According to CCSD(T)//PBE0-D3(BJ), the gas-phase reaction Ge(CF3)Cl3 → Ge(CF3)Cl2 + Cl has a bond dissociation enthalpy at 298 K of 382.4 kJ/mol.

According to rev-vdW-DF2 on r²SCAN+rVV10 geometries, one CO molecule in Si4O5N2 in non-crystalline form (at the bottleneck of one cell, ring of 6 Si, 3 N and 3 O atoms, centered 2.05 Å from the nearest atom of the unperturbed glass, shortest contact O–O 2.47 Å) (remark: not checked against measurements; a learned potential made the glass; for the intact gas, which may also react with the glass) has a barrier to permeation (highest point of the easiest path through the glass, relative to the free gas) of 1.39 eV and a barrier to diffusion (highest point of the easiest path through the glass, relative to the lowest site) of 1.69 eV.

According to LAK + Boltzmann transport with a constant relaxation time, γ-TiCu (P4/nmm) (r2SCAN structure) (remark: the same calculation in r2SCAN missed its lab check on Hall coefficients for a constant mean free path; a component's sign depends on the scattering that is assumed) has an ordinary weak-field Hall coefficient at 295 K (negative if electron-like) (field along a) of -0.917 ×10⁻¹⁰ m³/C, an ordinary weak-field Hall coefficient at 295 K (negative if electron-like) (field along c) of 0.937 ×10⁻¹⁰ m³/C and an ordinary weak-field Hall coefficient at 295 K (negative if electron-like) (averaged over directions) of -0.299 ×10⁻¹⁰ m³/C.

At the a mean-field microkinetic model on rev-vdW-DF2 (worse than guessing on published processes) level, thermal ALD of ruthenium films on the (10-15) surface of ruthenium by successive exposures to [Ru(η4-C4H6)(η6-C6H5Et)], O2 and H2 (doses: 10 Pa for 2 s then 100 Pa for 10 s then 100 Pa for 10 s, with 5 s purges, PhEt: ethylbenzene) (remark: this model missed its lab check; every site acts as a step edge in the model; the precursor already loosens a ligand as it lands; the model has no sink for the precursor's carbon, so any that stays limits growth; no sign that the precursor is stable; the precursor may go on decomposing, so the real window may end far lower; the film may be impure; by-products leave only because the model's crowding weakens their binding; the window has gaps) shows a highest temperature of the ALD window (scanned from 50 to 400 °C) of 400 °C.

According to PBEsol, the band of the in-plane vibration of H bonded to three Co (the 3rd highest in wavenumber of 4 such; one mode per cell) on Co(0001), with a full layer of H in fcc hollows (0.8 nm² cell) (remark: such values missed their lab check in r2SCAN+rVV10) has a harmonic wavenumber of 1020 cm-1.

At the LDA level, ZrO2 with the monoclinic P21/c structure, Y acceptors on 6.25% of the cation sublattice, O-site vacancies (1.56%) providing charge compensation (coherent with the (111) plane of the polar phase at +2% biaxial strain, in its own most stable orientation, one SQS supercell (Zr30Y2O63)) (remark: not checked against measurements) shows an energy relative to the polar Pca21 film of -0.4 meV per formula unit.

According to PBEsol + Kubo-Greenwood, randomly distributed Al_Ta substitutional defects in Ta2N (P-3m1, no. 164) (Ta-site fraction 5%, overall site fraction 3.0/100, no phonons, direction-averaged) (remark: not checked against measurements) has a residual resistivity of 26.2 μΩ cm and a residual resistivity per defect concentration of 8.6 μΩ cm per % of sites.

According to HSE06, F on O's site next to interstitial N in monoclinic HfO2 (P21/c) (in its lowest form at each charge) (remark: the pair may not be bound; not checked against measurements) has a transition level above the valence band top at a hydrostatic volume change of -1.5% (+2/0) of 2.261 eV, a transition level above the valence band top at a hydrostatic volume change of +1.5% (+2/0) of 2.213 eV, a transition level above the valence band top at -2% biaxial strain in the (001) plane (+2/0) of 2.221 eV, a transition level above the valence band top at +2% biaxial strain in the (001) plane (+2/0) of 2.272 eV, a transition level above the valence band top at -1% strain under uniaxial stress along [100] (+2/0) of 2.262 eV and a transition level above the valence band top at +1% strain under uniaxial stress along [100] (+2/0) of 2.200 eV.

According to rev-vdW-DF2//r²SCAN+rVV10, the reaction O(surface) + Cl2(g) → 2 Cl(surface) + 1/2 O2(g) on Cl-substituted α-Al2O3(0001) (initially bare, 0.7 O replaced per nm², 2 Cl per replaced O) (lateral cell area of 1.37 nm²) (remark: not checked against measurements) has a mean reaction energy (from zero up to this coverage) of -0.99 eV.

According to r²SCAN, (100) cleavage of PbTe (Fm-3m, no. 225) (remark: this method missed its lab check; leaves out plastic flow and lattice trapping) has a Griffith mode-I fracture toughness (lowest over the crack front's directions) of 0.18 MPa m^0.5 and a Griffith mode-I fracture toughness (highest over the crack front's directions) of 0.182 MPa m^0.5.

At the transition-state theory on r²SCAN+rVV10 level, the reaction Hf(NMe2)4 → Hf(NMe2)3* + NMe2* (Hf(NMe2)4 = tetrakis(dimethylamido)hafnium) at a full inhibitor layer of methanesulfonic acid (bound by MeSO3H → CH3SO3* + ½ H2; 6.1 per nm²), less one molecule per cell, on pristine W(110) (1.48 nm² surface unit cell, gas-phase pressure of 10 Pa) (remark: not checked against measurements; a lower path may exist; from a constrained structure, not a true saddle; its electronic state is in doubt; the inhibitors move aside, over an unknown barrier; with estimated vibrations) shows a log10 of the prefactor of the reaction from the adsorbed state in s⁻¹ (250 °C) of 8.2 and a log10 of the rate constant of the reaction from the adsorbed state in s⁻¹ (250 °C) of -24.6.

According to rev-vdW-DF2, TiCl* + * → Ti* + Cl* on Al-terminated Al3Ti(110), with * a surface site (remark: this method puts whole depositions too far uphill) has a reaction energy (each species adsorbed separately) of 0.92 eV.

According to HSE06, interstitial H near the interfaces of the HfO2/SiO2/Si(110) structure (2.7 Å into the amorphous SiO2 from interface 3, the second interface of SiO2 with HfO2, bonded to 1 O at charge +1, bonded to 2 Hf at charge -1) (remark: one site in one model; its depth differs with its charge; this method missed its lab check) has an effective correlation energy U (charge 0) of -4.94 eV.

According to RPBE//rev-vdW-DF2, atomic Br adsorbed on Si-terminated TiSi(210) (axes b < c < a) (remark: the same calculation in rev-vdW-DF2 missed its lab check on binding energies) has a harmonic free energy of adsorption at 10 Pa (200 °C) of -1.80 eV, a harmonic free energy of adsorption at 10 Pa (300 °C) of -1.60 eV and a harmonic free energy of adsorption at 10 Pa (400 °C) of -1.40 eV.

At the ωB97X-D3(BJ) level, gaseous SiF3Br⁻ (doublet, anion of: bromotrifluorosilane) shows a shortest Si-F distance (center to ligand) of 1.627 Å, a longest Si-F distance (center to ligand) of 1.662 Å, a Si-Br distance of 2.546 Å, a smallest Br-Si-F angle of 94 degrees, a largest Br-Si-F angle of 160 degrees and a smallest F-Si-F angle of 98 degrees.

According to ωB97M-V//r²SCAN+rVV10, the etch reaction LaF3(s) + 3 CH4(g) → La(CH3)3(g) + 3 HF(g) of LaF3 bulk phase (P-3c1) (remark: only r2SCAN+rVV10 has a lab check's verdict) has an overall reaction energy per atom removed of 13.24 eV.